Simulation summary

Within r2SCAN, an O atom (bonded to 4 Ga; 3.16 Å from the defect) at an O vacancy holding one H (charge +1; as H on metal; the missing O was bonded to 3 Ga; nearest metals Ga at 1.7 Å, Ga at 1.9 Å, Ga at 2.1 Å, Ga at 3.3 Å and Ga at 3.4 Å) in am-Ga2O3 (remark: such values missed their lab check; a learned potential made the glass) is found to have a ¹⁷O NMR quadrupolar coupling parameter C_Q of 2.60 MHz and a quadrupolar asymmetry of 0.50. Within LAK on r2SCAN geometries, an O atom (bonded to 4 Zn; 3.27 Å from the defect) (the higher in coupling of 2 such) at an O vacancy (charge +2; the missing O was bonded to 4 Zn; nearest metals Zn at 1.9 Å, Zn at 2.3 Å, Zn at 2.3 Å, Zn at 2.6 Å and Zn at 3.1 Å) in In-Zn-O in the amorphous phase (In:Zn at. ratio 1:5) (remark: such values missed their lab check; a learned potential made the glass) is found to have a ¹⁷O NMR quadrupolar coupling parameter C_Q of -1.45 MHz.